Calculations on orthorhombic GaInNAs (Pmn21) with DFT-HSE06 yield an average volume per atom of 19 Å^3/atom.
With DD-RSH-CAM, we obtain for monoclinic BaTaNbO6 (Cm) a computed electronic band gap of 6.8 eV.
Calculations on monoclinic Cu2Sn2AsBiSb2 (C2) with r²SCAN+SOC yield a density of states N(E) averaged over approximately E_F ± 0.2 eV of 0.146 states/eV per atom.
Calculations on rhombohedral Na2InSbI6 (R3) with DFT-HSE06 (remark: without LO-TO splitting) yield a top zone-centre optical mode of 144 cm-1.
Calculations on Ag2Al2S3O (Pc) with DFT (LDA) yield a harmonic mean of the directional hole effective masses of 1.284 mₑ and an excess enthalpy over a mechanical mixture of Pna21 AgAlO2 and Pna21 AgAlS2 of 18.71 meV per atom.
Calculations on orthorhombic GeSi11 (Pmm2) with DFT-r2SCAN (remark: doubtful) yield an effective mass of electrons of 0.26 mₑ.
With DFT-r2SCAN, we obtain for orthorhombic ordered Hf0.5Zr0.5O2 (Pmn21) an average volume per atom of 10 Å^3/atom.
With DFT-r2SCAN, we obtain for hexagonal ordered Zr2CTe0.5Se0.5 (P-6m2) an average volume per atom of 17 Å^3/atom.
With DFT-PBEsol, we obtain for tetragonal Zn2GaPN4 (I-4) an elastic tensor component C13 of 158.2 GPa, an elastic tensor component C33 of 277.4 GPa, an elastic tensor component C44 of 147.1 GPa, an isotropic Poisson ratio (VRH) of 0.275, a polycrystalline longitudinal sound velocity of 7.710 km/s and an aggregate shear-wave velocity V_S of 4.296 km/s.
With DFT-PBEsol, we obtain for rhombohedral YAl2InO6 (R-3) an average volume per atom of 12 Å^3/atom.
Calculations on hexagonal NaAlAsH (P63mc) (+1% uniaxial strain along [11-20]) with MS-B86bl yield an E_strain of 0.562 meV per atom and an axial stress under uniaxial loading (tensile positive) of 0.919 GPa.
With DFT-PBEsol, we obtain for BaCu2GaGe (I-4m2) an elastic tensor component C33 of 81.14 GPa, an elastic tensor component C44 of 44.54 GPa, a directionally averaged bare plasma frequency of 5.058 eV, a ħω_p,ab of 5.698 eV, an intraband plasma energy for polarisation parallel to the c axis of 3.436 eV and a (ρλ)_avg over directions of 12.64 10⁻¹⁶ Ω m².
Calculations on AuZn5 (P-62m) (-1.5% biaxial strain in the (0001) plane) with r²SCAN+rVV10 yield a density of states N(E) averaged over approximately E_F ± 0.2 eV of 0.190 states/eV per atom, an E_strain of 4.602 meV per atom and a half-trace of the in-plane stress tensor (compression negative) of -3.105 GPa.
With DFT-HSE06, we obtain for Ta2Co (I4/mcm) (-3% biaxial strain in the (001) plane, other dimensions held) a computed electronic band gap of 0.0 eV. In experiments on unstrained Ta2Co (C16, I4/mcm), the band gap is 0 eV (a metal, no gap).
Calculations on cubic WNi3 (Pm-3n) with DFT-r2SCAN yield a formation energy from the elements of 0.0 eV atom⁻¹.
With DFT-r2SCAN, we obtain for orthorhombic Sc2TiO (Cmmm) a D_calc of 3.961 g/cm³, an average nearest-neighbor distance of 2.140 Å, an a of 4.223 Å, a cell length b of 9.616 Å, a length of lattice vector c of 3.175 Å and a mean bond length between the Ti site and its 2 nearest neighbours of 2.112 Å.